the gas-phase dissociative ionization e⁻ + ZrF2(OH) → ZrF2 + OH⁺ + 2 e⁻
functional: r2SCAN-D4//ωB97X-D3(BJ)
remark: not checked against measurements; a ground state's spin is unsure
thermochemical reaction threshold ΔE(0 K): 18.62 eV

Ir(111), with a quarter layer of O in fcc hollows (2×2), after adsorbing 7.9 Cl per nm², reaction Cl(g) → Cl(surface), 1.02 nm² surface cell
functional: rev-vdW-DF2//r2SCAN+rVV10
remark: r2SCAN+rVV10 missed its lab check
coverage-averaged reaction energy, 0 → this coverage: -2.59 eV

monoclinic HfO2 (P2_1/c), Ti_{i} defect, charge +3, spin 1/2, about C1 symmetry, nucleus: O with 1 Ti at 2.15 Å and 4 Hf at 2.20 to 2.44 Å, 2.15 Å from the atom with the most spin
functional: HSE06 hybrid DFT
smallest-magnitude principal value of the ¹⁷O hyperfine tensor: 2.28 MHz
intermediate-magnitude principal value of the ¹⁷O hyperfine tensor: 3.08 MHz
¹⁷O principal hyperfine coupling constant (largest in magnitude): -9.26 MHz
core-polarization contribution to the ¹⁷O isotropic hyperfine coupling constant: 1.72 MHz

2×1-reconstructed silicon (100) surface with each dimer capped by one OH and one H, every OH at the same end along the row, reaction O-H* + AlMe3 → O-AlMe2* + CH4 (first ligand exchange), 1.18 nm² supercell
functional: transition-state theory on HSE06-D3(BJ)//r2SCAN+rVV10
remark: r2SCAN+rVV10 missed its lab check on barriers
base-10 log of the elementary-step rate constant, in s⁻¹, from the adsorbed initial state at 100 °C: 6.4
base-10 log of the elementary-step rate constant, in s⁻¹, from the adsorbed initial state at 200 °C: 8.1
base-10 log of the elementary-step rate constant, in s⁻¹, from the adsorbed initial state at 300 °C: 9.2
base-10 log of the elementary-step rate constant, in s⁻¹, from the adsorbed initial state at 400 °C: 10.0

m-phase HfO2 (P21/c) with a cerium content of 6.25% of all cations, Hf30Ce2O64 SQS supercell, one configuration, matched to the polar phase's (111) plane at +2% biaxial strain, own lowest-energy orientation
functional: DFT-LDA
remark: not checked against measurements
one third of the trace of the static dielectric tensor at fixed strain: 19.6
static εzz at fixed strain, z along the film normal, the long axis at about 55° and the twofold axis at about 55° to z, and z within the obtuse angle: 20.3
average high-frequency dielectric constant ε∞: 5.32
lowest principal clamped static permittivity ε^S: 16.7
middle principal static relative permittivity at fixed strain: 20.5
highest principal static relative permittivity at constant strain: 21.5

bare Ru(0001) surface, ordered monolayer of the phosphonic acid C4H11O3P (R-PO(OH)2 → RPO3H* + ½ H2, R = butyl), 3.97 molecules per square nanometre, with 1 in the computational cell
functional: optB88-vdW on rev-vdW-DF2 geometries
remark: this kind of calculation missed its lab check; such changes were mostly too negative; noisy by about 0.05 eV
coating-induced work function change: -2.49 eV

SiFCH3(a) → SiCH3(a) + F(a) on the Si-terminated (10-12) face of TaSi2
functional: rev-vdW-DF2
remark: this method missed its lab check; the surface itself rearranges
Ea from the adsorbed reactant: 0.22 eV

organosilica glass (SiCOH) with Si:CH3 = 3:1 (model composition Si30C10O55H30), reaction Si-O + H2 → Si-H + H-O of one molecule with one Si-O bond, for cleavage of one 1.62 Å bond selected for a low transition-state energy, where the attacked Si has 4 O neighbors and the departing O has 2 Si neighbors, with an Si–O–Si angle of 122°
functional: rev-vdW-DF2 on r2SCAN+rVV10 geometries
remark: barely checked against measurements; the glass is a bond-switching model; probably about 0.2 eV too low, to judge by coupled cluster on molecules
transition state energy ETS (referenced to the free gas and pristine glass): 2.08 eV
transition-state energy above the molecule's lowest state beside the bond: 2.19 eV